DFT results

DFT-r2SCAN predicts that amorphous Mo$_{63}$B$_{27}$Zr$_{10}$ (remark: a learned potential made the glass; the density missed its lab check) has a mean coordination by solid-angle shells of 11.897 and a mean bond length by solid-angle shells of 2.727 Å. DFT-r2SCAN predicts that amorphous Ni52Si29Nb19 (remark: a learned potential made the glass; the density missed its lab check) has a mean coordination by solid-angle shells of 11.923 and a mean bond length by solid-angle shells of 2.586 Å. DFT-r2SCAN predicts that amorphous Fe$_{61}$B$_{20}$Hf$_{19}$ (remark: a learned potential made the glass; the density missed its lab check) has a mean coordination by solid-angle shells of 11.945 and a mean bond length by solid-angle shells of 2.584 Å. DFT-r2SCAN predicts that amorphous Fe$_{57}$B$_{23}$Nb$_{11}$Mo$_9$ (remark: a learned potential made the glass; the density missed its lab check) has a mean coordination by solid-angle shells of 11.927 and a mean bond length by solid-angle shells of 2.533 Å. DFT-r2SCAN gives amorphous Co$_{74}$B$_{13}$Hf$_{13}$ (remark: a learned potential made the glass; the density missed its lab check) a mean coordination by solid-angle shells of 12.175 and a mean bond length by solid-angle shells of 2.52 Å. DFT-r2SCAN gives amorphous Zr$_{62}$Si$_{26}$Ti$_{12}$ (remark: a learned potential made the glass; the density missed its lab check) a mean coordination by solid-angle shells of 11.997 and a mean bond length by solid-angle shells of 3.085 Å. DFT-r2SCAN predicts that amorphous Co54Zr20Fe19B7 (remark: a learned potential made the glass; the density missed its lab check) has a mean coordination by solid-angle shells of 12.100 and a mean bond length by solid-angle shells of 2.629 Å. DFT-r2SCAN gives amorphous Co71P18Y11 (remark: a learned potential made the glass; the density missed its lab check) a mean coordination by solid-angle shells of 11.750 and a mean bond length by solid-angle shells of 2.603 Å.